Q: What does r2SCAN+rVV10 give for C20Sb3O2F5 [P1]?
A: The calculated minimum direct band gap is 0.10 eV.

Task: estimate the r2SCAN meta-GGA result for CrH₂IO₆ [P1].
Answer: calculated minimum direct band gap 1.44 eV

Task: estimate the DFT (PBE) result for PbAlB₂O₅F [Pmn2₁].
Answer: calculated minimum direct band gap 3.03 eV

Q: What does HSE06 hybrid DFT give for CaSiF₆ [R-3]?
A: The calculated minimum direct band gap is 9.73 eV, the mass density is 2.50 g cm⁻³ and the E_compound − E_competing phases is -68 meV per atom.
In experiments on CaSiF6 (phase not stated), the density is 2.662 g/cm³ (290.7 K).

Q: What does r2SCAN+rVV10 give for rock-salt CaTe [Fm-3m]?
A: The calculated minimum direct band gap is 3.01 eV.

Q: What does r2SCAN meta-GGA give for CaAl₂O₄ [Cmcm]?
A: The calculated minimum direct band gap is 5.35 eV.

Q: What does HSEsol give for CsAgTe [Cmcm]?
A: The calculated minimum direct band gap is 2.80 eV, the mass density is 4.93 g cm⁻³ and the E_compound − E_competing phases is 79 meV per atom.

Q: What does r2SCANh give for Li₃BiS₄ [I-42m]?
A: The calculated minimum direct band gap is 2.08 eV, the calculated fundamental gap including spin–orbit effects is 2.01 eV, the mass density is 3.33 g cm⁻³ and the E_compound − E_competing phases is 129 meV per atom.

Task: estimate the HSE06 hybrid DFT result for AgBa₂ScO₄ [P4/mmm].
Answer: calculated minimum direct band gap 3.31 eV

Task: estimate the HSEsol result for TlGaS₂ [I-4m2].
Answer: calculated minimum direct band gap 2.39 eV, calculated fundamental gap including spin–orbit effects 1.41 eV, mass density 6.24 g cm⁻³ and E_compound − E_competing phases 60 meV per atom
In the lab, TlGaS2 (C2/c) shows a band gap of 2.45 eV (direct) and a density of 5.72 g/cm³ (single crystal, 293 K). In the lab, TlGaS2 (monoclinic, C2/c) shows a smallest direct gap of 2.62 eV (single crystal, low temperature, exciton peak plus estimated exciton binding energy, exciton absorption).

Task: estimate the HSE06 hybrid DFT result for Cs₃La₂Bi₃ [Pmmn].
Answer: calculated minimum direct band gap 0.88 eV

Task: estimate the HSE06 hybrid DFT result for BaBiO₂I [Cmcm].
Answer: calculated minimum direct band gap 4.27 eV

Q: What does HSE06 hybrid DFT give for GaSnPN₄ [I-4]?
A: The calculated minimum direct band gap is 4.05 eV.

Q: What does HSE06 hybrid DFT give for Sr₂BiH [P4/mmm]?
A: The calculated minimum direct band gap is 0.82 eV.

Task: estimate the HSE06 hybrid DFT result for Ag₆Mo₂O₇ClF₃ [P3m1].
Answer: calculated minimum direct band gap 3.59 eV

Task: estimate the r2SCAN+rVV10 result for Cs₃HgCl₅ [P222₁].
Answer: calculated minimum direct band gap 2.99 eV

Task: estimate the r2SCAN+U result for Cs₂LiMnCl₆ [I4/mmm].
Answer: calculated minimum direct band gap 1.04 eV

Q: What does HSE06 hybrid DFT give for BaSrB₂O₅ [P-1]?
A: The calculated minimum direct band gap is 5.93 eV.

Task: estimate the PBE0 result for xenotime-type LuPO₄.
Answer: calculated minimum direct band gap 8.75 eV, mass density 6.47 g cm⁻³ and E_compound − E_competing phases -172 meV per atom
In the lab, it shows a band gap of 8.27 eV (approximate) and a density of 6.5 g/cm³ (single crystal, Ce-activated).

Q: What does HSE06 hybrid DFT give for FePdF₅ [P-1]?
A: The calculated minimum direct band gap is 4.07 eV.

Task: estimate the HSE06 hybrid DFT result for Mg₂P₂Se₆ [R-3].
Answer: calculated minimum direct band gap 3.01 eV

Q: What does HSE06 hybrid DFT give for SrP [P-62m]?
A: The calculated minimum direct band gap is 1.86 eV.

Q: What does r2SCAN+rVV10 give for Tl2MgPdF6 [I4/m]?
A: The calculated minimum direct band gap is 2.00 eV.

Q: What does HSE06 hybrid DFT give for PtI3Cl [Cc]?
A: The calculated minimum direct band gap is 1.17 eV.